Calculated properties

* reaction HI* + O* → OH* + I* on Al-terminated γ-TiAl(110): harmonic transition-state theory on r²SCAN+rVV10//rev-vdW-DF2 (remark: the same calculation in rev-vdW-DF2 missed its lab check on barriers; a lower minimum than the products' lies just after the saddle; the slab's lower magnetic state isn't used) log10 of the backward rate constant in s⁻¹ (300 °C, per site at unit coverages) 8.8
* scission of surface-bound CCC into surface-bound C2 and a carbon adatom on the Co/Si termination of CoSi(100): harmonic transition-state theory on optB88-vdW//rev-vdW-DF2 (remark: the same calculation in rev-vdW-DF2 missed its lab check on barriers; the surface itself rearranges) log10 of the backward rate constant in s⁻¹ (300 °C, per site at unit coverages) 7.5
* elementary step Al(CH3)2* + TiBr4* → Al(CH3)2Br* + TiBr3* on Al-terminated Al3Ti(110): harmonic transition-state theory on RPBE//rev-vdW-DF2 (remark: an adsorbate has partly split; the program warned about an electronic state; further bonds break past the saddle) log10 of the backward rate constant in s⁻¹ (300 °C, per site at unit coverages) 9.3
* reaction H2* → 2 H* on Ni/Si-terminated NiSi(111) precovered with 5.2 H per nm², slab cell with a surface area of 1.16 nm²: harmonic transition-state theory on RPBE//rev-vdW-DF2 (remark: the layer rearranges into a higher form than its reference, and a lower one may exist; the search may have missed a lower arrangement of the layer) log10 of the backward rate constant in s⁻¹ (300 °C, per site at unit coverages) 9.5, log10 of the reaction probability per collision from the gas (300 °C, if the layer doesn't block it) -8.0
* elementary step CH2NH2* → CHNH2* + H* on Si-terminated MoSi2(10-11) (hexagonal phase): harmonic transition-state theory on rev-vdW-DF2 (remark: this method missed its lab check on barriers) log10 of the backward rate constant in s⁻¹ (300 °C, per site at unit coverages) 7.5
* IrCl3(ad) + SiCl3(ad) → IrCl2(ad) + SiCl4(ad) on IrSi(011) (Si termination, b < a < c): harmonic transition-state theory on RPBE//rev-vdW-DF2 (remark: the barrier may be far too high, as the path may not begin at the reactant's lowest pose; the path may not begin at the reactant's pose; further bonds break past the saddle) log10 of the backward rate constant in s⁻¹ (300 °C, per site at unit coverages) -1.1
* HCHO(a) → HCO(a) + H(a) on the Cu(111) facet: harmonic transition-state theory on RPBE//rev-vdW-DF2 log10 of the backward rate constant in s⁻¹ (300 °C, per site at unit coverages) 8.6, log10 of the reaction probability per collision from the gas (300 °C) -12.5
* reaction Mo(cyclo[C(CHCH3)CHCHCHCHCH])(PhEt)* → Mo(PhEt)* + cyclo[C(CHCH3)CHCHCHCHCH]* on Mo(321), PhEt: ethylbenzene: harmonic transition-state theory on RPBE//rev-vdW-DF2 (remark: only an estimate, as no saddle converged) log10 of the backward rate constant in s⁻¹ (300 °C, per site at unit coverages) -9.0